DFT results

N substituting for O (site 2 of 2) in Mg2SiO4 in P-3m1 (1 in 24) was studied in GGA-PBEsol, where its energy of substitution equals 5.5 eV. Sb substituting for Te in WHfSe2Te2 in P-6m2 (1 in 8) was studied in rev-vdW-DF2 (remark: doubtful: it includes the strain energy of another functional's geometry), where its energy of substitution equals 1.1 eV. In-site Al in ordered Sc0.6In0.4N in R-3m (1 in 6) was studied in SevenNet-0+D3(BJ) (machine-learned potential), where its energy of substitution equals -2.5 eV. Within PBE+rVV10L, Al-site Zn (site 1 of 3) in NbWAl6 in Cmmm (1 in 24) (remark: doubtful: it includes the strain energy of another functional's geometry) is found to have an energy of substitution of -0.2 eV. Th-site Y in ThTc2Si2 in I4/mmm (under +1.6% of biaxial strain in the (001) plane (on the ordered crystal's own axes), 1 in 5) was studied in GGA-PBEsol, where its energy of substitution equals 0.4 eV. Within r²SCAN, Be-site B in BeO in P42/mnm (1 in 16) is found to have an energy of substitution of 6.9 eV. Si-site B in ε-FeSi in P213 (1 in 16) was studied in GGA-PBEsol (remark: doubtful), where its energy of substitution equals 1.6 eV. Within PBE+D3(BJ), Sr substituting for Ba in BaAgBi in P63/mmc (1 in 8) (remark: doubtful: it includes the strain energy of another functional's geometry) is found to have an energy of substitution of 0.2 eV. C-site B in Hf2CN in P-1 (1 in 8) was studied in GGA-PBE, where its energy of substitution equals 0.8 eV. Zr-site Nb in Ba2ZrSnO6 in P4/mmm (1 in 4) was studied in LAK (remark: doubtful: it includes the strain energy of another functional's geometry), where its energy of substitution equals 3.0 eV. C-site As (next to 4 Mo) in MoSiC2 in P3m1 (1 in 16) was studied in LDA, where its energy of substitution equals 0.7 eV. Cu substituting for Zn in LuNiZnIn in F-43m (1 in 8) was studied in GGA-PBEsol, where its energy of substitution equals 0.0 eV.